## dissociation of adsorbed Co(CH₂CHCH₂)(CO)₃ into adsorbed Co(CH₂CHCH₂)(CO)₂ and CO on the Si-terminated CoSi₂(111) surface
harmonic transition-state theory on RPBE//rev-vdW-DF2 results
remark: an adsorbed state has a lower form, perhaps behind a barrier; the reactant is unbound in this method, so this means little
log10 of the forward rate constant in s⁻¹ (200 °C): 2.3
log10 of the forward rate constant in s⁻¹ (300 °C): 3.8
log10 of the forward rate constant in s⁻¹ (400 °C): 4.9

## F dopant at the O site of amorphous In-Zn-O with cation ratio In:Zn = 1:1, at an O site originally bonded to Zn at 1.96 Å, In at 2.09 Å, In at 2.14 Å, Zn at 2.22 Å, Fermi level at the conduction band minimum, against ½F2 and ½O2
HSE06 hybrid DFT results
remark: a learned potential made the glass; not checked against measurements; one site in one model
formation energy (charge +1): -1.60 eV

## oxygen vacancy occupied by one hydrogen atom in low-density amorphous InGaZnO₄ (ρ = 4.75 g/cm³), averaged over 5 sites with neighbourhood 2 In + 1 Ga
HSE06 hybrid DFT results
remark: a learned potential made the glass; not checked against measurements; the RPA puts such levels lower in energy; some of its traps are shallow in r2SCAN, and may ionise in a larger cell
transition level below conduction band (+1/-1): -0.21 eV
transition level below conduction band (+1/-1, after any downhill hop at each charge): -0.31 eV

## hydroxylated m-ZrO₂(1̄11) at a bridging OH coverage of 4.5 nm⁻², C atom (in CH3O3S; bonded to 3 H and S) of the adsorbed product of the step OH* + MeSO3H → O3SMe* + H2O, surface coverage 0.75 nm⁻²
PBEsol ΔSCF on r2SCAN+rVV10 geometries results
remark: its lab check passed, but had no case like this; the product may have lower forms
core-level C 1s binding energy (from the vacuum level of the adsorbate-free surface, calibrated to one measured line): 291.03 eV

## pristine Cu(111), reaction Ru(EtCp)(dmpd) → C14H19Ru* + H* (by C-H scission; Ru(EtCp)(dmpd) = (2,4-dimethylpentadienyl)(ethylcyclopentadienyl)ruthenium), simulation cell cross-section 0.88 nm²
optB88-vdW//r2SCAN+rVV10 results
remark: not checked against measurements
reaction energy (from the separated reactants to the adsorbed products): -0.63 eV

## isolated Ni adatom on Ni(110)
RPBE results
remark: the same calculation in r2SCAN+rVV10 missed its lab check on barriers
hopping diffusion barrier in the easiest direction: 0.324 eV
hopping diffusion barrier in the second easiest direction: 1.269 eV
barrier for exchange with a surface atom: 0.453 eV

## GaN (P6₃mc), titanium on the gallium sublattice at a threading screw dislocation with b = [0001], screw dislocation, b = [0001], line parallel to b, lowest-energy core configuration found, 1 defect per 10.4 Å of dislocation length
r2SCAN meta-GGA results
remark: not checked against measurements
transition level above the bulk valence band (+1/0, at the core): 2.19 eV

## the reaction HCO* → CO* + H* on Rh(111) precovered with 6.0 CO per nm², 1.01 nm² cell
rev-vdW-DF2 results
remark: this method missed its lab check on clean surfaces' barriers
activation barrier from the adsorbed reactant: 0.48 eV
reverse activation barrier from the separately adsorbed products: 1.33 eV
energy of the transition state less that on the clean surface, both relative to the gas: 0.12 eV

## bulk InP (F-43m) in which Se substitutes for 6.25% of the P (N_Se = 1.2×10²¹ cm⁻³), periodically arranged neutral impurities, cell dimensions from r2SCAN+rVV10 for the undoped crystal, no spin-orbit interaction
r2SCAN meta-GGA results
remark: not checked against measurements
shift of the valence band edge on doping (aligned at the host's cores): -0.110 eV
spectral weight kept by the valence band edge: 98 %
share of the valence band edge on Se: 3.1 %
shift of the conduction band edge on doping (aligned at the host's cores): -0.142 eV
spectral weight kept by the conduction band edge: 99 %
share of the conduction band edge on Se: 2.5 %

## gas-phase electron-impact dissociative ionization e + NbF₄(NCO) → NbF₄⁺ + NCO + 2e
r2SCAN-D4//ωB97X-D3(BJ) results
remark: not checked against measurements
thermochemical threshold energy at 0 K: 11.97 eV

## the reaction Mo(N(CH3)2)* → Mo* + N(CH3)2* on Si-terminated Mo3Si(110)
rev-vdW-DF2 results
Mo-N distance in the transition state (breaking bond): 3.45 Å
magnitude of the transition state's imaginary frequency (rigid slab): 115 cm-1
net Bader charge on the adsorbate in the transition state: -0.55 e
zero-point correction to the forward barrier: -0.03 eV

## zinc blende CSi, C-site Cl (ClC), q = +1
r2SCAN meta-GGA results
distance from Cl to Si (the 4 nearest Si): 2.32 Å
stretching force constant between Cl and Si (the 4 nearest Si): 1.3 eV/Å²

## outward diffusion of N at the Si-terminated tetragonal MoSi2(112) surface, the most weakly bound atom of an adsorbed layer of 4.8 N atoms/nm² (4 per cell), with the others left on the surface, from its most stable site up to 2.15 Å deep to that on the surface
rev-vdW-DF2 results
remark: not checked against measurements
overall barrier (without zero-point energy): 0.48 eV
zero-point correction to the barrier: -0.03 eV
rate prefactor (300 °C): 1e+13 s⁻¹

## gas-phase reaction MnCp2 → MnCp + Cp
a collision-limit estimate on ωB97M-V//PBE0-D3(BJ) results
remark: not checked against measurements; a ground state's spin is unsure
log10 of an upper bound on the high-pressure rate constant in s⁻¹ (200 °C): -15.7
log10 of an upper bound on the high-pressure rate constant in s⁻¹ (300 °C): -9.7
log10 of an upper bound on the high-pressure rate constant in s⁻¹ (400 °C): -5.5

## gaseous WO2Me⁺, singlet, cation of: methyldioxotungsten
ωB97X-D3(BJ) results
zero-point energy: 1.152 eV
lowest harmonic wavenumber: 137 cm-1
highest harmonic wavenumber: 3171 cm-1

## diamond cubic Si (Fd3̄m), complex of a Se substitutional and the O interstitial (Se_Si–Oᵢ), charge +2, atom: Se with 4 Si at 2.43 to 2.53 Å and 1 O at 2.92 Å, part of the defect
PBEsol ΔSCF on r2SCAN geometries results
remark: such values missed their lab check, which had only other elements; one k-point can split like atoms by about 0.3 eV; less sure, as charge may have moved towards the hole
core-level Se 3d binding-energy shift (relative to Se on Si's site at charge 0): 1.13 eV

## bare TiN(100), reaction Ru(PhEt)(Et-chd) → Ru(PhEt)* + Et-chd* (Ru(PhEt)(Et-chd) = (1-ethyl-1,4-cyclohexadiene)(ethylbenzene)ruthenium) at a full inhibitor layer of 3-hexyne (bound by hexyne → C6H9* + ½ H2; 2.8 per nm²), less one molecule per cell,, 1.78 nm² cell, gas at 10 Pa
transition-state theory on r2SCAN+rVV10 results
remark: not checked against measurements; a by-product's leaving isn't counted; a spectator ligand has slipped on or left its metal; from a constrained structure, not a true saddle; with estimated vibrations
log10 of the net rate per site in s⁻¹, ignoring competing reactions (150 °C): -16.1
log10 of the net rate per site in s⁻¹, ignoring competing reactions (250 °C): -13.3
log10 of the net rate per site in s⁻¹, ignoring competing reactions (350 °C): -11.3

## free pair of neutral arsenic and tellurium atoms, most stable electronic state found
scalar-relativistic r2SCAN results
remark: the basis may hold a barely bound electron too tightly
highest occupied orbital energy (0.4 Å apart): -0.83 eV

## gas-phase dissociative electron attachment e⁻ + Ti(MeCp)I3 → TiI3 + MeCp⁻
r2SCAN-D4//ωB97X-D3(BJ) results
remark: not checked against measurements
thermochemical threshold energy at 0 K: 1.79 eV

## β-Si₃N₄(0001) with Si-H and NH surface densities of 6.0 and 6.0 nm⁻², (dimethylamino)trimethylsilane adsorbed, simulation cell cross-section 1.50 nm²
transition-state theory on ωB97M-V//r2SCAN+rVV10 results
remark: not checked against measurements
log10 of the rate constant of molecular desorption in s⁻¹ (150 °C): 11.0
log10 of the rate constant of molecular desorption in s⁻¹ (250 °C): 12.3

## the aqueous cleavage of the Si-N bond of Si(NH2)2F-NHSiH3 (a cluster model of silicon nitride) by H3PO4, 1 further explicit water, etchant at 1 mol/L, associative path
r2SCAN-D4/SMD//B3LYP-D4 results
remark: this method missed its lab check
Gibbs energy of the third intermediate relative to the separated reactants (adduct, 25 °C): -71.6 kJ/mol
Gibbs energy of the fourth intermediate relative to the separated reactants (adduct, 25 °C): -85.4 kJ/mol
Gibbs energy of the fifth intermediate relative to the separated reactants (adduct, 25 °C): -101.3 kJ/mol
Gibbs energy of the sixth transition state relative to the separated reactants (Si-N breaks, 25 °C): -78.0 kJ/mol
Gibbs energy of the product complex relative to the separated reactants (25 °C): -107.3 kJ/mol

## LuNi₂Si₂ (I4/mmm)
RPBE results
remark: not checked against measurements
ballistic conductance per area (across the (001) plane): 0.865 ×10¹⁵ S/m²
ballistic conductance per area (across the (100) plane): 0.676 ×10¹⁵ S/m²
ballistic conductance per area (across the (110) plane): 0.644 ×10¹⁵ S/m²
ballistic conductance per area (across the (101) plane): 0.720 ×10¹⁵ S/m²
ballistic conductance per area (across the (111) plane): 0.673 ×10¹⁵ S/m²
ballistic conductance per area (mean over all planes): 0.750 ×10¹⁵ S/m²

## interstitial hydrogen in amorphous indium gallium zinc oxide (In:Ga:Zn = 1:2:1), 171-atom cell, configuration 8
HSE06 + transition-state theory with r2SCAN prefactors results
remark: a learned potential made the glass; the activation energy is too high, to judge by measurements
log10 of the defect's diffusivity in cm²/s (charge +1, at 100 °C): -23.3
log10 of the defect's diffusivity in cm²/s (charge +1, at 200 °C): -18.6
log10 of the defect's diffusivity in cm²/s (charge +1, at 300 °C): -15.5
log10 of the defect's diffusivity in cm²/s (charge +1, at 400 °C): -13.3

## O₃ adsorbed on α-cristobalite SiO₂(101) with 2.4 –OSi(CH3)3 and 2.4 –OH per nm², coverage 0.61 per nm², reacted: CH3O3 (with CH3 from the surface, on Si), 1 O-O bond opened and 1 O-O bond formed
rev-vdW-DF2//r2SCAN+rVV10 results
remark: not checked against measurements; one of several forms of this termination; other products may be lower
reactive adsorption energy from the gas (negative if exothermic): -2.81 eV

## Si at the Mo(110)/TiN(001) coincidence interface, 1 solute per 0.84 nm², 12:10 surface unit cell match, twist angle 26.2°, TiN strain -1.9% and -4.1%
r2SCAN meta-GGA results
remark: this method missed its lab check; an idealized interface, with no sites tried inside the TiN; the fracture surfaces are metastable
Rice-Wang change in the work of separation per solute atom (negative if embrittling) (solute on the TiN fracture surface): 2.97 eV
change in the work of separation per area (solute on the TiN fracture surface): 0.56 J/m²

## monoclinic (P21/c) Hf0.5Zr0.5O2 with Ce on 12.5% of the cation sites, clamped to the polar phase's (001) plane at 0% biaxial strain, in its own lowest orientation, one quasi-random Hf14Zr14Ce4O64 cell
HSE06 on r2SCAN+rVV10 geometries results
remark: not checked against measurements
theoretical band gap (counting any defect levels): 4.06 eV

## cleavage of fluorine from surface-bound SiCl₃F, with SiCl₃ and F both staying adsorbed, on Mo₅Si₃(110) terminated by silicon
RPBE//rev-vdW-DF2 results
energy of the transition state relative to the gas-phase reactant: 1.30 eV

## N dopant at the O site of amorphous In-Zn-O with cation ratio In:Zn = 1:3, charge +1, as N bonded to an O, with O bonded to Zn at 2.01 Å, Zn at 2.22 Å, In at 2.37 Å, and N bonded to Zn at 2.03 Å, In at 2.15 Å, In at 2.30 Å
r2SCAN meta-GGA results
remark: a learned potential made the glass
O-N bond length: 1.545 Å
highest harmonic wavenumber of the defect's atoms, with the host held: 713 cm-1
Bader charge of that O: -0.92 e
Bader charge of that N: -0.88 e

## In(CH₃)₃ + SiHCl₃ → In(SiCl₃)(CH₃)₂ + CH₄ silylation transition state in the gas phase, reaction path with 2S+1 = 1
ωB97X-D3(BJ) results
H-C distance (forming bond): 1.54 Å
H-C Mayer bond order (forming bond): 0.35

## Hacac adsorbed on Co/Si-terminated CoSi(100), Hacac: acetylacetone (enol)
RPBE//rev-vdW-DF2 results
remark: the same calculation in rev-vdW-DF2 missed its lab check
adsorption energy (negative if bound): -0.10 eV
formation energy (against CH4(g), H2O(g) and H2(g)): 6.02 eV

## dissociative attachment process e + CHClI → H⁻ + CClI in the gas phase
B2GP-PLYP-D3(BJ)//ωB97X-D3(BJ) results
remark: not checked against measurements
thermochemical threshold energy at 0 K: 3.28 eV

## pristine W(110), one impact of a neutral 50 eV Ar atom, incident perpendicular to a 0 K slab, targeted 0.1 Å from the uppermost W atom, undeflected path passing 0.10 Å from a top W atom and 1.48 Å from one 2.1 Å below the top, depths positive below and negative above the uppermost host atom
r2SCAN molecular dynamics results
remark: one trajectory, not a mean
kinetic energy of the projectile (at 27.1 fs): 17.56 eV
kinetic energy of the projectile (at 33.6 fs): 23.14 eV
kinetic energy of the projectile (at 39.7 fs): 23.73 eV
kinetic energy of the projectile (at 45.8 fs): 23.85 eV
kinetic energy of the projectile (at 51.8 fs): 23.85 eV